DFT results

compound & case & method & Zn-Te bond distance (bond to the leaving group) [Å] \\
\hline
initial intermediate of Zn-Te bond oxidation by Br2 in the ZnTe cluster Zn(OH)(H2O)2-TeH in water & 3 further explicit waters, etchant at 1 mol/L, multistep oxidation; at this point: with the bond whole and no new group other than water on the metal & B3LYP-D4/C-PCM & 2.685 \\